First-principles data

compound & system & theory & remark & result \\
\hline
interstitial F in non-crystalline In-Ga oxide of metal ratio In:Ga = 1:5 & at a site where it rests at charge -1 as a fluoride ion, with F bonded to Ga at 1.98 Å, Ga at 2.01 Å, Fermi level at the conduction band minimum, against ½F2 & DD-PBE0 & a learned potential made the glass; not checked against measurements; one site in one model & energy required to form the defect in charge state -1 -3.81 eV \\
F on O's site in amorphous In-Zn oxide (In:Zn = 2:1) & mean over sites, Fermi level at the conduction band minimum, against ½F2 and ½O2 & r2SCAN & a learned potential made the glass; not checked against measurements; some sites trap no further electrons & energy required to form the defect in charge state +1 -1.78 eV \\
CH3CHCH adsorbed on the Si-terminated NbSi2(10-12) surface & - & rev-vdW-DF2 & this method missed its lab check & formation energy w.r.t. CH4(g) + H2(g) 1.94 eV \\
CHCH(CH)O on Ir(211) & - & RPBE//rev-vdW-DF2 & the same calculation in rev-vdW-DF2 missed its lab check & ΔEf (vs. CH4(g), H2O(g), H2(g)) 4.47 eV \\